{"compound": "dissociation of adsorbed HCOOH into adsorbed COOH and H on Mo(110)", "method": "rev-vdW-DF2", "C-H distance in the transition state (breaking bond) [Å]": 1.40, "magnitude of the transition state's imaginary frequency (rigid slab) [cm-1]": 483, "net Bader charge on the adsorbate in the transition state [e]": -0.96, "zero-point correction to the forward barrier [eV]": -0.14}
{"compound": "a free-standing (100) film of 6 cation layers cut from rutile (P42/mnm) SnO2", "system": "bare", "method": "one-shot HSE06 on r2SCAN+rVV10 orbitals and geometries", "remark": "not checked against measurements", "surface energy (mean of both faces) [J/m2]": 1.34, "energy relative to the bulk rutile (P42/mnm) phase [meV per cation]": 424.8}
{"compound": "amorphous Si2N2O surface terminated with 1.7 NH2, 3.4 OH and 3.4 NH groups per nm²", "system": "reaction O-H* + SiHCl3 → O-SiHCl2* + HCl, supercell area of 1.18 nm²", "method": "rev-vdW-DF2//r2SCAN+rVV10", "remark": "not checked against measurements; its edge-sharing tetrahedra may be unusually reactive; one patch of a glass that a learned potential made; the slab has a lower form", "reaction energy (from the separated reactants to the separated products) [eV]": -0.49}
{"compound": "the gas-phase dissociative ionization e⁻ + GaClBr → GaCl + Br⁺ + 2 e⁻", "method": "PBE0-D3(BJ)//ωB97X-D3(BJ)", "remark": "not checked against measurements", "thermochemical threshold energy at 0 K [eV]": 13.36}